DFT results

Calculations on a boron–vacancy defect pair (B_Al–V_N) in wurtzite aluminium nitride (charge +2, spin 1/2, about Cs symmetry, nucleus: Al with 3 N at 1.82 to 1.83 Å, 3.45 Å from the atom with the most spin) with r2SCAN on HSE06 geometries yield a quadrupole coupling eQVzz/h of ²⁷Al of 26.4 MHz and a net spin on the atom (in its Voronoi cell) of 0.132 electrons. Calculations on the aqueous reaction Si(CH3)(OH)2-OSiH3 + H2O (Si–O cleavage, low-k organosilicate cluster model) (6 further explicit waters, in pure water, associative path) with ωB97M-V/SMD//B3LYP-D4 (remark: this method missed its lab check) yield a Gibbs energy barrier at 25 °C (largest rise from the reactants or any minimum reached first) of 103.7 kJ/mol and a log10 of the Eyring rate per bond in s⁻¹ (25 °C, in pure water) of -5.4.